Simulation summary

HISS gives La2CoNiO5 in No. 2 a magnetization M of 0.33 μB/atom.